MnGeN$_2$ [P6$_3$/mmc]
functional: rMS-RPBEl
electronic DOS in a window of about ±0.2 eV centered on the Fermi energy: 0.293 states/eV per atom
spin polarization near the Fermi level: -2.62 %
largest atomic spin magnetic moment: 2.763 μ_B
experimental value: MnGeN2 (phase not stated): ordered moment 4.8 μB (for Mn, 4.2 K)

Ti$_2$HfLuN$_4$ [P2/m]
functional: optPBE-vdW
electronic DOS in a window of about ±0.2 eV centered on the Fermi energy: 0.397 states/eV per atom

Cu$_2$Ni$_5$Mn [I4/mmm], at p = 4 GPa
functional: r2SCAN meta-GGA
electronic DOS in a window of about ±0.2 eV centered on the Fermi energy: 0.532 states/eV per atom
spin polarization near the Fermi level: -47.13 %
largest atomic spin magnetic moment: 3.482 μ_B

B19 IrW [Pmma], [001] axis strained uniaxially by +2.4%
functional: HSE06 hybrid DFT
electronic DOS in a window of about ±0.2 eV centered on the Fermi energy: 0.517 states/eV per atom
strain energy E$_s$: 14.78 meV/atom
uniaxial stress σ (positive in tension): 12.88 GPa

Pt$_3$TcO$_6$ [Cmmm], (010) in-plane biaxial strain of +1.5%
functional: DFT (PBEsol)
electronic DOS in a window of about ±0.2 eV centered on the Fermi energy: 0.430 states/eV per atom
strain energy E$_s$: 5.497 meV/atom
average in-plane normal stress (+ tensile, − compressive): 5.326 GPa

Ca2RuZnO6 [I4/m]
functional: r2SCAN+D3(BJ)-ATM
electronic DOS in a window of about ±0.2 eV centered on the Fermi energy: 0.243 states/eV per atom
spin polarization near the Fermi level: 99.99 %
largest atomic spin magnetic moment: 1.208 μ_B

Ti$_2$Hf$_2$C$_3$O [R$\bar{3}$m], at p = 15 GPa
functional: DFT (PBEsol)
electronic DOS in a window of about ±0.2 eV centered on the Fermi energy: 0.360 states/eV per atom
G$_H$: 188.8 GPa
Young's modulus E in the Hill approximation: 467.9 GPa
elastic tensor component C$_{11}$: 557.8 GPa
elastic tensor component C$_{12}$: 168.7 GPa
elastic tensor component C$_{13}$: 187.4 GPa

Au2GeS3 [Imm2]
functional: DFT-LDA
electronic DOS in a window of about ±0.2 eV centered on the Fermi energy: 0.267 states/eV per atom

W$_2$ZrC$_3$ [Immm]
functional: rev-vdW-DF2
electronic DOS in a window of about ±0.2 eV centered on the Fermi energy: 0.434 states/eV per atom

NiPtFe$_2$N [P4/mmm], at p = 15 GPa
functional: v2-sregTM
electronic DOS in a window of about ±0.2 eV centered on the Fermi energy: 0.675 states/eV per atom
spin polarization near the Fermi level: -63.40 %
largest atomic spin magnetic moment: 2.573 μ_B

Cd$_3$MgS$_3$Se [Pmmm], +1.5% (100) biaxial strain, out-of-plane dimension fixed
functional: BEEF-vdW
electronic DOS in a window of about ±0.2 eV centered on the Fermi energy: 0.064 states/eV per atom
strain energy E$_s$: 3.773 meV/atom
average in-plane normal stress (+ tensile, − compressive): 2.153 GPa

WHf$_2$Si$_2$Ge [Cmmm]
functional: DFT-LDA
electronic DOS in a window of about ±0.2 eV centered on the Fermi energy: 0.550 states/eV per atom